Computed values

formula, space group, theory, result
ordered GaSe0.5S0.5, "Cm, #8", r2SCAN+D3(BJ), formation energy per atom -0.75 eV atom⁻¹
In2Pt2Sr, "P-1, #2", SG4, density of states within about 0.4 eV of the Fermi energy 0.479 states/eV per atom